Formula; Symmetry; System; Functional; Result
Ca1 Fe3 O12 Ti4(2 1 1); Im-3; terminated by O over O and Fe2Ti2O2, from the bulk band edges; HSE06; ionization energy 5.10 eV
Ca1 Pd4 Sb3 Sr2(1 1 2); P-4m2; terminated by Sb over Pd; r2SCAN; direction-averaged surface stress (tensile positive) 0.4 N/m